Calculations on an In atom (bonded to 6 O; 3.38 Å from the defect) at an O vacancy (charge +2; the missing O was bonded to 2 In and 1 Zn; nearest metals In at 2.1 Å, Zn at 2.2 Å, In at 2.6 Å, In at 3.3 Å and In at 3.4 Å) in amorphous InGaZnO_x (In/Ga/Zn molar ratio 10/1/1) with DFT-r2SCAN (remark: not checked against measurements; a learned potential made the glass; without the cell's charged background, about 0.2 eV higher per unit of positive charge; with the core hole its sign may differ) yield an In 1s BE shift (initial state only) vs. mean In BE of the defect-free film of 0.10 eV and an In 1s binding energy shift without final-state effects, relative to the same atom in the absence of the defect of -0.14 eV.
Calculations on the reaction AlMe3 → AlMe2* + Me* (AlMe3 = trimethylaluminium) at a full inhibitor layer of butanethiol (bound by BuSH → C4H9S* + ½ H2; 5.7 per nm²) on bare Ru(0001) surface (1.57 nm² cell, gas at 10 Pa) with transition-state theory on optB88-vdW//r2SCAN+rVV10 (remark: not checked against measurements; from a constrained structure, not a true saddle; the inhibitors move aside, over an unknown barrier; the product can fall back, so it assumes a further step that takes 1 s; the top may be a constrained point on the way into the layer; with estimated vibrations) yield a log10 of the site-normalised net rate (s⁻¹) at 150 °C, parallel reactions not considered of -19.4, a log10 of the site-normalised net rate (s⁻¹) at 250 °C, parallel reactions not considered of -18.2 and a log10 of the site-normalised net rate (s⁻¹) at 350 °C, parallel reactions not considered of -17.6.
With LAK on r2SCAN geometries, we obtain for β-Ga2O3 (C2/m) with Ta on 2.5% of the Ga sites (9.5×10²⁰ cm⁻³) (periodic array of neutral dopants, site beside 6 O, at the undoped r2SCAN lattice, no spin-orbit coupling) (remark: not checked against measurements) an electron Fermi energy (E$_F$ − E$_c$) with the donors replaced by host atoms and their electrons compensated by jellium of 1.026 eV.
With harmonic transition-state theory on r2SCAN+rVV10//rev-vdW-DF2, we obtain for the reaction SiBrCl* → SiBr* + Cl* on Si-terminated hexagonal MoSi2(10-11) (remark: the same calculation in rev-vdW-DF2 missed its lab check on barriers) a log10 of the forward rate coefficient in s⁻¹ at 200 °C of 9.1, a log10 of the forward rate coefficient in s⁻¹ at 300 °C of 9.7, a log10 of the forward rate coefficient in s⁻¹ at 400 °C of 10.0 and a common logarithm of the rate constant of the back reaction in s⁻¹ per site, at 300 °C and unit coverages of 4.6.
Calculations on a Pt vacancy (V$_{Pt}$) in fcc platinum with DFT-PBEsol (remark: this method missed its lab check) yield a relaxation volume of -6.6 Å3, a formation energy sensitivity to equibiaxial tensile strain in the (111) plane, ∂E$_{form}$/∂ε of 93 meV/% and a strain coefficient of the formation energy for uniaxial stress along [100], tension positive of 21 meV/%.
Calculations on the coincidence interface of Ru(0001) with Ta-terminated WC-type TaN(0001) (matched at 16:13 surface cells, rotated by 13.9°, TaN strained by 2.2% and 2.2%) with DFT-r2SCAN (remark: an idealized interface) yield a lowest formation energy of an interfacial Ru vacancy (against bulk Ru) of 1.40 eV and a lowest formation energy of an interfacial Ru interstitial (against bulk Ru) of 4.46 eV.
With RPA@PBEsol//r2SCAN+rVV10, we obtain for SiCl4 adsorbed on amorphous Al2O3 with 7.2 OH per nm² (coverage 0.90 per nm², intact) (remark: not checked against measurements; one small patch, and a learned potential made the glass; the surface is metastable, as it has a lower form; a bond of the surface opens) an electronic adsorption energy ΔE$_{ads}$, exothermic negative of -0.56 eV.
Calculations on Cl substituting for Al at the coincidence interface of Al-terminated θ-CuAl2(001) with TiN(001) (one solute atom per 0.72 nm², matched at 1:4 surface cells, rotated by 0°, TiN strained by 0.3% and 0.3%) with DFT-r2SCAN (remark: this method missed its lab check; an idealized interface, with no sites tried inside the TiN) yield a ΔW$_{sep}$ per solute atom (Rice-Wang), solute on the TiN fracture surface, negative for embrittlement of -2.14 eV and a ΔW$_{sep}$ (solute on the TiN fracture surface) of -0.48 J m-2.
Calculations on Pr-doped polar orthorhombic ZrO$_2$ (Pca2₁) with Pr on 6.25% of cation sites and charge-compensating vacancies on 1.56% of O sites (stress-free, one quasi-random Zr30Pr2O63 cell, single domain, axis 1 the long one and 3 along the polarization as counted from fluorite) with DFT (LDA) (remark: not checked against measurements) yield an elastic stiffness C$_{44}$ of 81 GPa, an elastic stiffness C$_{55}$ of 80 GPa and an elastic stiffness C$_{66}$ of 111 GPa.
Calculations on a T-phase (P42/nmc) HfO$_2$ (101) film with 6 layers of metal ions and vacuum on both sides (indexed on a 3.6 × 3.6 × 5.2 Å cell, bare, doped with 1 Al for Hf and 1 interstitial H per 45 Å² cell, dopants in the middle layers) with one-shot HSE06 on r2SCAN+rVV10 orbitals and geometries (remark: not checked against measurements; the doped film is only metastable; the k-mesh can miss a band edge) yield a depth of the valence band maximum below the higher of the two surface vacuum levels of 7.90 eV, a depth of the valence band maximum below the lower of the two surface vacuum levels of 7.86 eV, an electron affinity (EA) at the higher-vacuum-level face of 2.12 eV, an electron affinity χ at the face with the lower vacuum level of 2.08 eV and a theoretical VBM–CBM gap (counting any surface states) of 5.79 eV.
With HSE06 on r2SCAN geometries, we obtain for an O atom (bonded to 1 In, 1 Ga and 1 Zn; 3.69 Å from the defect) at interstitial H (charge -1; as a hydroxyl; nearest metals Ga at 2.5 Å, Ga at 2.6 Å, Zn at 2.6 Å, In at 2.7 Å and Ga at 2.8 Å) in amorphous InGaZnO$_4$ quenched at 270 K/ps (remark: such values missed their lab check; a learned potential made the glass; it may ionize in a larger cell; metals trap two of the electrons, and in HSE06 such forms are almost never as stable as charge +1; includes a lasting rearrangement of the glass) a ¹⁷O quadrupole coupling C_Q (eQV_zz/h) of -4.42 MHz.
With DFT-r2SCAN, we obtain for a Ti atom (bonded to 3 N at 2.05 to 2.10 Å, 2 O at 2.27 to 2.32 Å and 1 Zr at 3.53 Å; in the electrode's outer plane that the polarization points towards) in a stack of orthorhombic Hf0.5Zr0.5O2 between TiN(111) electrodes (remark: one small model of the interface; the stack's own moments are left out) a Bader charge on Ti in the ground state of 1.41 e.
Calculations on amorphous Si$_2$N$_2$O with one added Co atom (mean over cells' lowest sites) with r2SCAN+rVV10 on r2SCAN geometries (remark: not checked against measurements; a learned potential made the glass; the guest binds to a flaw of the glass in some cells) yield a (2+/+) CTL above the VBM of 0.48 eV, a (+/0) CTL above the VBM of 1.49 eV and a (0/−) CTL above the VBM of 2.54 eV.
With PBE0-D3(BJ)//ωB97X-D3(BJ), we obtain for the gas-phase reaction WCl5 + HOSiH2OSiH2OH → W(OSiH2OSiH2OH)Cl4 + HCl (path: proton relay through the neighboring OH; second reactant: a molecular model of a pair of neighbouring silanols; surface modeled: silica) (remark: not checked against measurements; the direct proton transfer may be lower; strong spin-orbit coupling is left out) a ΔH‡(298 K) relative to separated reactants on the doublet surface of -42.9 kJ/mol.
Calculations on (dimethylamino)trimethylsilane adsorbed on W(110), with half a layer of O in threefold hollows (2×1) (1.13 nm² cell) with transition-state theory on rev-vdW-DF2//r2SCAN+rVV10 (remark: not checked against measurements) yield an E$_a$(molecular desorption, 250 °C) in the Arrhenius rate law of 0.60 eV, a log10(k$_{des}$/s⁻¹) for molecular desorption at 150 °C of 10.6, a log10(k$_{des}$/s⁻¹) for molecular desorption at 250 °C of 12.0 and a log10(k$_{des}$/s⁻¹) for molecular desorption at 350 °C of 12.9.
With RPBE//rev-vdW-DF2, we obtain for the reaction Co(acac)2* → Co(acac)* + acac* on Al/Co-terminated CoAl(110) precovered with 5.0 CH3 per nm² (1.6 nm² cell, acac: acetylacetonate) (remark: may include the slab's own magnetism; the layer rearranges into a higher form than its reference, and a lower one may exist; getting through the layer probably has a higher barrier; only an estimate, as no saddle converged) a transition-state energy referenced to the vapour-phase reactant of 1.75 eV.
With DFT-r2SCAN, we obtain for WSi$_2$ (tungsten disilicide) (space group No. 139) (C11b structure, under a constant hydrostatic pressure of 8 GPa, in shear on (110) along [1-11], other stresses relaxed, stress and strain counted from the hydrostatic state) a Cauchy shear stress at 21% shear strain of 32.9 GPa, a Cauchy shear stress at 24.5% shear strain of 33.7 GPa and a Cauchy shear stress at 28% shear strain of 32.8 GPa.
With r2SCAN+rVV10, we obtain for the reaction SiMe3Cl → SiMe3* + Cl* (dissociative adsorption) on TiN(100) surface without adsorbates (1.16 nm² cell) (remark: not checked against measurements) an energy change on going from the separated reactants to the product of -0.98 eV and an E$_{rxn}$ at the most stable site found (product vs. separated reactants) of -1.43 eV.
With rev-vdW-DF2, we obtain for Cu_Te in free-standing monolayer 2H-MoTe$_2$ a stable charge state at midgap Fermi level of 0.00 e.
Calculations on the gas-phase reaction HfCp2H2 → HfCp2H + H with ωB97M-V//PBE0-D3(BJ) (remark: not checked against measurements) yield a DH_298 (bond dissociation enthalpy) of 312.0 kJ/mol, a ΔG$_{rxn}$ at 298 K and 1 bar of 276 kJ/mol, a ΔG$_{rxn}$ at 500 K and 1 bar of 252 kJ/mol and a ΔG$_{rxn}$ at 700 K and 1 bar of 228 kJ/mol.
Calculations on an O atom (bonded to 4 Zn; 3.38 Å from the defect) at interstitial H (charge +1; as a hydroxyl; nearest metals Ga at 2.3 Å, Zn at 2.6 Å, Ga at 2.7 Å, Zn at 2.9 Å and Zn at 3.1 Å) in gallium zinc oxide (amorphous, 1 Ga per 5 Zn) with LAK on r2SCAN geometries (remark: such values missed their lab check; a learned potential made the glass) yield a ¹⁷O quadrupole coupling C_Q (eQV_zz/h) of -1.53 MHz.
Calculations on the etch step (*N)SiF3 + H2O(g) → *NH + SiF3(OH)(g) (H2O breaking the last Si-N back bond; once the site has reacted with 2 HF; the site also has a dative bond) on β-Si$_3$N$_4$(0001) passivated by 6.0 NH$_2$ and 6.0 NH per nm² (1.50 nm² cell) with transition-state theory on ωB97M-V//r2SCAN+rVV10 with a CCSD(T) cluster correction (remark: r2SCAN+rVV10 missed its lab check on barriers; the reference surface relaxed to a lower form) yield a common logarithm of the reaction frequency per free site in s⁻¹ at 25 °C, gas supplied at 1 Torr of -11.0, a common logarithm of the reaction frequency per free site in s⁻¹ at 250 °C, gas supplied at 1 Torr of -5.7, a common logarithm of the reaction frequency per free site in s⁻¹ at 600 °C, gas supplied at 1 Torr of -2.8, a log10 of the kinetic constant in s⁻¹ for the adsorbed molecule passing over the barrier at 25 °C of -8.1, a log10 of the kinetic constant in s⁻¹ for the adsorbed molecule passing over the barrier at 250 °C of 0.4 and a log10 of the kinetic constant in s⁻¹ for the adsorbed molecule passing over the barrier at 600 °C of 4.8.
Calculations on the gas-phase reaction GeCl2(NH2)2 → GeCl(NH2)2 + Cl with a collision-limit estimate on ωB97M(2)//PBE0-D3(BJ) (remark: not checked against measurements) yield an upper limit of log10 k∞ (k∞ in s⁻¹) at 200 °C of -27.2, an upper limit of log10 k∞ (k∞ in s⁻¹) at 300 °C of -19.4 and an upper limit of log10 k∞ (k∞ in s⁻¹) at 400 °C of -14.0.
Calculations on polar o-Hf$_{0.5}$Zr$_{0.5}$O$_2$ with 6.25% of the cations replaced by Ge ((111) film at -1% biaxial strain, one quasi-random Hf15Zr15Ge2O64 cell) with r2SCAN+rVV10 yield an effective coordination number of germanium of 5.5, a mean interatomic distance from Ge to its bonded neighbors of 1.911 Å, an effective coordination number of hafnium of 6.5, a mean interatomic distance from Hf to its bonded neighbors of 2.114 Å, an effective coordination number of zirconium of 6.6 and a mean interatomic distance from Zr to its bonded neighbors of 2.131 Å.
Calculations on Sc-doped wurtzite GaN with Sc on 16.7% of cation sites ((0001) film at -1% biaxial strain, one quasi-random Ga40Sc8N48 cell, single domain) with DFT-PBEsol (remark: not checked against measurements) yield a piezoelectric stress constant e33 of 0.94 C m⁻², a piezoelectric stress constant e31 of -0.55 C m⁻², a piezoelectric stress constant e15 of -0.34 C m⁻² and an e31,f of -0.89 C m⁻².
With LAK on r2SCAN geometries, we obtain for an O atom (bonded to 3 In and 1 Ga at 1.93 to 2.30 Å) in amorphous InGaZnO_x (In/Ga/Zn molar ratio 4/1/1) (defect-free, quenched sample 1) (remark: such values missed their lab check; a learned potential made the glass; the sign means little, as η is near 1) a ¹⁷O quadrupole coupling C_Q (eQV_zz/h) of -1.49 MHz.
With detailed balance with unit sticking on optB88-vdW//rev-vdW-DF2, we obtain for CH$_3$NCH$_2$/Mo(111) (remark: the same calculation in rev-vdW-DF2 missed its lab check on binding energies) a log10(k$_d$/s⁻¹) for desorption at 200 °C of -6.5, a log10(k$_d$/s⁻¹) for desorption at 300 °C of -2.3 and a log10(k$_d$/s⁻¹) for desorption at 400 °C of 0.6.
With DFT-r2SCAN, we obtain for amorphous Ru$_{72}$B$_{28}$ with one added Al atom (relaxed from the largest voids, mean over sites) (remark: a learned potential made the glass) an Al Bader charge at the local minimum of 2.13 e, a Bader atomic volume of Al in the relaxed resting position of 4.8 Å3, a magnetic moment of Al at rest of 0.0 μ_B and a d$_{min}$(Al–X) at rest, X = any neighbouring atom of 2.24 Å.
With DFT-r2SCAN, we obtain for N_O in amorphous In-Ga-Zn-O (In:Ga:Zn = 1:1:2) (at an O site originally bonded to Zn at 1.97 Å, In at 2.12 Å, In at 2.17 Å, In at 2.30 Å) (remark: a learned potential made the glass; not checked against measurements, and a related check on crystals missed; one site in one model) an energy of reaction of ½N$_2$ with the oxygen vacancy of charge 0 to give a filled site of charge -1 (Fermi level at the bottom of the conduction band, negative if energetically favourable) of 0.40 eV and an energy of reaction of ½N$_2$ with the oxygen vacancy of charge +2 to give a filled site of charge -1 (Fermi level at the bottom of the conduction band, negative if energetically favourable) of 1.02 eV.
With DFT-r2SCAN, we obtain for cleavage fracture on (0001) planes in Zn (zinc) (space group No. 194) (cut between atomic planes 2.46 Å apart) a number of broken bonds per unit area of 50.9 per nm² and a longitudinal elastic constant normal to the plane of 60 GPa.
Calculations on the reaction O-H* + HfCl4 → O-HfCl3* + HCl at a full inhibitor layer of CF3COOH (bound by CF3COOH + OH* → C2O2F3* + H2O; 3.4 per nm²) on OH-terminated amorphous SiO$_2$ (4.1 OH nm⁻²) (1.45 nm² cell, gas at 10 Pa) with transition-state theory on ωB97M-V//r2SCAN+rVV10 (remark: not checked against measurements; one patch of a glass that a learned potential made; the slab has a lower form; with estimated vibrations) yield a log10 of the site-normalised net rate (s⁻¹) at 150 °C, parallel reactions not considered of -6.6, a log10 of the site-normalised net rate (s⁻¹) at 250 °C, parallel reactions not considered of -5.5 and a log10 of the site-normalised net rate (s⁻¹) at 350 °C, parallel reactions not considered of -4.8.
With optB88-vdW//r2SCAN+rVV10, we obtain for tetrakis(dimethylamido)hafnium adsorbed on OH-terminated 4H-SiC(0001) (one OH per surface Si atom) (0.98 nm² cell) (remark: not checked against measurements; on the hexagonally stacked one of this polytype's two terraces) a molecular adsorption energy, E(surface + molecule) − E(surface) − E(molecule) of -1.07 eV.